First-principles data

Formula & Case & Theory & Remark & Result \\
\hline
β-Si₃N₄(0001) with Si-H and NH surface densities of 6.0 and 6.0 nm⁻² & reaction Si-H* + HfCp(NMe2)3 → Si-NMe2* + HfH(C5H5)(NMe2)2 (HfCp(NMe2)3 = (cyclopentadienyl)tris(dimethylamido)hafnium), 1.50 nm² cell & optB88-vdW//r²SCAN+rVV10 & r2SCAN+rVV10 missed its lab check on barriers & activation barrier (from the adsorbed state) 1.77 eV; transition-state energy (relative to the separated reactants) 0.84 eV \\
amorphous SiO2 with 4.1 OH per nm² & reaction O-H* + Y(MeCp)3 → O-Y(MeCp)2* + MeCpH (Y(MeCp)3 = tris(methylcyclopentadienyl)yttrium), 1.45 nm² cell & rev-vdW-DF2//r²SCAN+rVV10 & r2SCAN+rVV10 missed its lab check on barriers; one patch of a glass that a learned potential made; the slab has a lower form & activation barrier (from the adsorbed state) 0.51 eV; transition-state energy (relative to the separated reactants) -0.75 eV \\
model ruthenium native oxide, disordered RuO₂ on Ru(0001), OH density 3.8 per nm² & reaction C3H9OSi* + H* → C3H10OSi at a full inhibitor layer of (dimethylamino)trimethylsilane (bound by SiMe3(NMe2) + H* → SiC3H9* + C2H7N; 2.5 per nm²), 1.57 nm² cell & optB88-vdW//r²SCAN+rVV10 & r2SCAN+rVV10 missed its lab check on layers' densities and losses; its electronic state is in doubt; one patch of a glass that a learned potential made & activation barrier 0.64 eV; reaction energy (to the adsorbed products) 0.23 eV; reaction energy (to the separated products) 1.88 eV; desorption energy of the gaseous product 1.65 eV \\
bare (100) face of TiN & reaction MoCl5 → MoCl4* + Cl* at a full inhibitor layer of butanoic acid (bound by nPrCOOH → C4H7O2* + ½ H2; 5.6 per nm²), 1.78 nm² cell & r²SCAN+rVV10 & not checked against measurements; an unconfirmed saddle; the adsorbed precursor is ionized, so this holds only at about one per cell & activation barrier (from the adsorbed state) 2.31 eV \\
clean, unfunctionalized surface of amorphous HfO₂ & reaction HfCp(NMe2)3 → Hf(C5H5)(NMe2)2* + NMe2* (HfCp(NMe2)3 = (cyclopentadienyl)tris(dimethylamido)hafnium), 1.19 nm² cell & rev-vdW-DF2//r²SCAN+rVV10 & r2SCAN+rVV10 missed its lab check on barriers; crowded by its periodic images; one patch of a glass that a learned potential made & activation barrier (from the adsorbed state) 0.26 eV \\
clean (0001) surface of ruthenium & reaction [C4H10O3Si]H* + RuO4 → [C4H10O3Si]ORuO2(OH)* at a full inhibitor layer of butyltrihydroxysilane (bound by Si(nBu)(OH)3 → SiC4H11O3* + ½ H2; 5.1 per nm²), 1.57 nm² cell & optB88-vdW//r²SCAN+rVV10 & not checked against measurements; the adsorbed precursor is ionized, so this holds only at about one per cell & activation barrier (from the adsorbed state) 1.48 eV \\
dimerized Si(100)-(2×1) slab bearing one NH₂ per dimer along one side of the row and one H per dimer along the other & reaction Si-H* + Hf(MeCp)2Me(OMe) → Si-Hf(MeCp)2(OMe)* + CH4 (Hf(MeCp)2Me(OMe) = methoxo(methyl)bis(methylcyclopentadienyl)hafnium), 1.18 nm² cell & HSE06-D3(BJ)//r²SCAN+rVV10 & r2SCAN+rVV10 missed its lab check on barriers; crowded by its periodic images & activation barrier (from the adsorbed state) 1.46 eV \\
Cu(100) with 0.5 ML Cl in fourfold hollows, c(2×2) & reaction MoO2Cl2 → MoO2Cl2 (which only trades Cl with the surface, and is left with no bond to it), 1.01 nm² cell & r²SCAN+rVV10 & this method missed its lab check on barriers; a higher saddle may lie on the way; the saddle may be that of another motion & activation barrier (from the adsorbed state) 0.62 eV; transition-state energy (relative to the separated reactants) 0.19 eV \\
clean (110) surface of molybdenum & reaction [C4H7O]* + MoF6 → F* + [C4H7O]MoF5* at a full inhibitor layer of butanal (bound by butanal → C4H7O* + ½ H2; 5.9 per nm²), less one molecule per cell,, 1.54 nm² cell & r²SCAN+rVV10 & not checked against measurements; from a constrained structure, not a true saddle; the adsorbed precursor is ionized, so this holds only at about one per cell & activation barrier (from the adsorbed state) 0.48 eV \\
clean (0001) surface of cobalt & reaction RuCpEt(CO)2 → Ru(C5H5)(CO)2* + Et* (RuCpEt(CO)2 = dicarbonyl(cyclopentadienyl)(ethyl)ruthenium), 0.84 nm² cell & rev-vdW-DF2//r²SCAN+rVV10 & r2SCAN+rVV10 missed its lab check on barriers; a lower path may exist; a structure isn't fully relaxed & activation barrier (from the adsorbed state) 0.58 eV; transition-state energy (relative to the separated reactants) -1.42 eV \\
clean distorted cubic-phase TaN(100) & reaction HfCl4 → HfCl3* + Cl* at a full inhibitor layer of bis(dimethylamino)dimethylsilane (bound by SiMe2(NMe2)2 → SiC4H12N* + C2H6N*; 1.3 per nm²), 1.54 nm² cell & rev-vdW-DF2//r²SCAN+rVV10 & not checked against measurements; its electronic state is in doubt; the ideal slab's distortion is peculiar to this cell & activation barrier (from the adsorbed state) 0.78 eV; reaction energy (from the separated reactants to the adsorbed products) -0.86 eV \\
clean (110) surface of tungsten & reaction Mo(cht)(CO)3 → C10H7MoO3* + H* (by C-H scission; Mo(cht)(CO)3 = tricarbonyl(cycloheptatriene)molybdenum) at a full inhibitor layer of butanethiol (bound by BuSH → C4H9S* + ½ H2; 6.1 per nm²), 1.48 nm² cell & rev-vdW-DF2//r²SCAN+rVV10 & not checked against measurements; from a constrained structure, not a true saddle; its electronic state is in doubt; the inhibitors move aside, over an unknown barrier & activation barrier (from the adsorbed state) 7.67 eV \\
dimerized (100) face of Si₀.₅Ge₀.₅ (2×1 reconstruction, every dimer atom singly H-terminated) & reaction Si3H8 → SiH(SiH3)2* + H* (opening one of the surface's Si-Ge bonds), 1.22 nm² cell & ωB97M-V//r²SCAN+rVV10 & r2SCAN+rVV10 missed its lab check on barriers; one random arrangement of the alloy & activation barrier (from the adsorbed state) 2.23 eV; transition-state energy (relative to the separated reactants) 1.60 eV \\
bare Pt(111) & reaction C4H10O3P* + H2O → BuPO3H2 + OH* at a full inhibitor layer of butylphosphonic acid (bound by BuPO3H2 → PC4H10O3* + ½ H2; 4.8 per nm²), 1.67 nm² cell & rev-vdW-DF2//r²SCAN+rVV10 & r2SCAN+rVV10 missed its lab check on layers' densities and losses; a higher saddle may lie on the way & activation barrier (from the adsorbed state) 1.56 eV; transition-state energy (relative to the separated reactants) 1.25 eV \\
germanium (100) surface, 2×1 dimer reconstruction, with one hydrogen atom on each dimer atom & reaction Ge-H* + MoF6 → Ge-F* + MoHF5, 1.28 nm² cell & rev-vdW-DF2//r²SCAN+rVV10 & r2SCAN+rVV10 missed its lab check on barriers; a higher saddle may lie on the way; an electron probably moves on adsorption; the path was followed in a higher electronic state & activation barrier (from the adsorbed state) 1.02 eV \\
bare NiSi(010) slab cut from the Pnma cell with b as its shortest edge & reaction RuCp2 → Ru(C5H5)* + C5H5* (RuCp2 = bis(cyclopentadienyl)ruthenium), 1.13 nm² cell & optB88-vdW//r²SCAN+rVV10 & r2SCAN+rVV10 missed its lab check on barriers; a higher saddle may lie on the way; a structure isn't fully relaxed; crowded by its periodic images; the adsorbed molecule has a nearly broken bond; the path was followed in a higher electronic state; the slab has a lower form & activation barrier (from the adsorbed state) 1.40 eV \\
amorphous Ta2O5 with 4.7 OH per nm², carrying the product of Ru(chd)(CO)3 → Ru(chd)(CO)2* + CO & reaction Ru(chd)(CO)2* + H2 → Ru(chd)(CO)(H2)* + CO, 1.27 nm² cell & HSE06-D3(BJ)//r²SCAN+rVV10 & not checked against measurements; one patch of a glass that a learned potential made; the ligand could probably leave far faster unaided; the precursor's own reaction is doubtful; the slab has a lower form & activation barrier (from the adsorbed state) 1.67 eV; transition-state energy (relative to the separated reactants) 1.55 eV \\
native oxide of molybdenum, modeled as amorphous MoO₃ with 4.1 OH per nm² & reaction C6H6N* + H2 → aniline + H* at a full inhibitor layer of aniline (bound by aniline + OH* → C6H6N* + H2O; 2.7 per nm²), 1.46 nm² cell & HSE06-D3(BJ)//r²SCAN+rVV10 & r2SCAN+rVV10 missed its lab check on layers' densities and losses; a lower path may exist; a structure isn't fully relaxed; one patch of a glass that a learned potential made & activation barrier (from the adsorbed state) 2.02 eV; transition-state energy (relative to the separated reactants) 1.94 eV \\
GaN(0001) with θ(OH) = 0.75 and θ(H₂O) = 0.25 per top-layer Ga atom & reaction O-H* + Ru(EtCp)2 → O-Ru(EtCp)* + EtCpH (Ru(EtCp)2 = bis(ethylcyclopentadienyl)ruthenium), 1.05 nm² cell & HSE06-D3(BJ)//r²SCAN+rVV10 & r2SCAN+rVV10 missed its lab check on barriers; a lower path may exist; the polar slab has an unscreened field; the slab has a lower form & activation barrier (from the adsorbed state) 2.63 eV; transition-state energy (relative to the separated reactants) 1.78 eV \\
amorphous Al2O3 with 7.2 OH per nm², carrying the product of O-H* + Ru(acac)2(CO)2 → O-Ru(acac)(CO)2* + Hacac & reaction Ru(acac)(CO)2* + H2 → RuH(CO)2* + Hacac, 2.22 nm² cell & HSE06-D3(BJ)//r²SCAN+rVV10 & not checked against measurements; one patch of a glass that a learned potential made; the slab has a lower form & activation barrier (from the adsorbed state) 0.97 eV; transition-state energy (relative to the separated reactants) 0.26 eV; reaction energy (from the separated reactants to the adsorbed products) -0.79 eV; reaction energy (from the separated reactants to the separated products) 0.20 eV; reaction energy (from the separated reactants to the separated products, with the surface annealed) 0.03 eV; desorption energy of the gaseous product 0.99 eV \\
hydroxylated monoclinic ZrO2(-111), with 4.5 bridging OH per nm², carrying the product of O-H* + MoO2(acac)2 → O-MoO2(acac)* + Hacac & reaction MoO2(acac)* + H2 → (MoO2(acac)·H2)* (with its H-H bond parted), 1.33 nm² cell & HSE06-D3(BJ)//r²SCAN+rVV10 & not checked against measurements; a lower path may exist & activation barrier (from the adsorbed state) 1.51 eV; transition-state energy (relative to the separated reactants) 1.32 eV \\
wurtzite CoO(0001) with 5.7 bridging OH per nm² (a model of cobalt's native oxide), carrying the product of MoO2Cl2 → MoO2Cl* + Cl* & reaction MoO2Cl* + H2 → MoHO2* + HCl, 1.40 nm² cell & optB88-vdW//r²SCAN+rVV10 & not checked against measurements; this method nearly closes the oxide's gap & activation barrier (from the adsorbed state) 1.33 eV; transition-state energy (relative to the separated reactants) 1.25 eV; reaction energy (from the separated reactants to the adsorbed products) 1.11 eV; reaction energy (from the separated reactants to the separated products) 1.33 eV; desorption energy of the gaseous product 0.22 eV \\